According to r2SCAN, CdHgSe2 (P4/mmm) (at 1 GPa) has a DOS within ~0.4 eV of EF of 0.373 states/eV per atom. At the rev-vdW-DF2 level, NbSn3S3Se5 (P3m1) (at a pressure of 1 GPa) shows a DOS within ~0.4 eV of EF of 0.493 states/eV per atom.